Computed values

| Formula | Case | Method | Shortest P–O bond distance [Å] | Longest P–O bond length [Å] | d(O-H) [Å] |
|---|---|---|---|---|---|
| gaseous H3PO4⁺ | doublet, cation of: phosphoric acid | ωB97X-D3(BJ) | 1.536 | 1.576 | 0.972 |